Calculated properties

When BaLaSr2Zn (space group Cmcm) is calculated with r2SCAN, the average distance between La and its 13 nearest neighbours is 3.932 Å.